Computed values

Zr2TiCo6Sn3 in Immm by r2SCAN+rVV10 -> net magnetization 0.50 μ_B/atom
1T-vanadium diselenide by BEEF-vdW (remark: doubtful: it relaxed to a cell whose proportions differ from the given one's by over 8%) -> net magnetization 0.27 μ_B/atom
vanadium dioxide in Fm-3m, on the lattice of CrO2 by DFT (PBEsol) -> net magnetization 0.33 μ_B/atom
L12 CrPd3 in Pm-3m by DFT-LDA (remark: not the ground state) -> net magnetization 0.61 μ_B/atom